Simulation summary

TaN (P-6m2), free-standing 0.72 nm thick (0001) film, 5 atomic layers, both faces Ta-terminated, with 6.7 O atoms/nm² adsorbed in an ordered layer on the top face; PBEsol on rescaled r2SCAN geometries (remark: a slightly lower magnetic state may exist); DOS at E_F per conductor atom 0.509 states/(eV atom)
wurtzite Al0.67Sc0.33N with In on 8.33% of the cation sites, stress-free, one quasi-random Al28Sc16In4N48 cell; r2SCAN+rVV10; cell volume per cation 23.81 Å^3; c/a 1.540; mean wurtzite internal parameter u 0.3932
unsupported (001) nanosheet comprising 6 cationic layers of orthorhombic Pca21-HfO2, polar direction c, 1×2 lateral cell, positive face capped with 2 OH⁻ and negative face with 2 H⁺, 1 Mg atoms on the Hf sublattice and 1 vacant O site per 52 Å² cell, dopants confined to the outermost cation layer of the negative-polarity face; r2SCAN on r2SCAN+rVV10 geometries (remark: not checked against measurements; sensitive to the arrangement of H); Δ[E_vac(+P face) − E_vac(−P face)] on doping -0.11 eV
monoclinic HfO2 (P21/c), S on O's site next to interstitial N, charge -3, on the O site with 3 Hf at 2.04 to 2.14 Å, atom: S with 3 Hf at 2.32 to 2.51 Å and 6 O at 2.66 to 2.95 Å, part of the defect; PBEsol ΔSCF on r2SCAN geometries (remark: such values missed their lab check, which had only other elements); S 2p core-level shift with respect to S_O in the 0 charge state -0.70 eV
step in which adsorbed CH3CO and adsorbed O react to give adsorbed CH2CO and adsorbed OH on Ni(111); optB88-vdW//rev-vdW-DF2 (remark: not checked against measurements); ΔE_rxn (species adsorbed separately) 0.50 eV
zircon-type HfO4Si, vacancy on the Si sublattice, charge 0, spin 1, about C1 symmetry, nucleus: Si with 4 O at 1.62 to 1.64 Å, 3.08 Å from the atom with the most spin; PBEsol on HSE06 geometries (remark: a lower, rearranged state exists; the state is in doubt; the isotropic part lacks core polarization); ²⁹Si isotropic hyperfine coupling constant 0.57 MHz; A_dip(²⁹Si) (A∥ = A_iso + 2A_dip) -0.38 MHz
beta-CSi, Zn_{i} migration, path: the lowest for long-range travel, charge +2; HSE (remark: not checked against measurements); activation energy for migration 1.91 eV; migration volume (positive if pressure raises the barrier) 1.1 Å^3; rate of change of the diffusion barrier with equibiaxial tensile strain in the (001) plane -22 meV/%; (∂E_m/∂ε)_min over orientations, uniaxial stress along [110], tension positive -55 meV/%; maximum strain derivative of the migration barrier over orientations, uniaxial stress along [110] (tensile strain positive) 32 meV/%
Nb- and N-doped o-ZrO2 (Pca2₁), Nb on 12.5% of cation sites and N on 6.25% of anion sites, 0 GPa, Zr28Nb4O60N4 quasirandom supercell, single configuration, single domain, 1-axis on the long axis, 3-axis on the polarization vector as defined from cubic fluorite; HSE (remark: not checked against measurements); d33 -1.0 pm/V; d31 -6.5 pm/V; d32 -2.9 pm/V; d15 -5.7 pm/V; d24 8.7 pm/V; effective d33,f of a film clamped by its substrate, along c -3.45 pm/V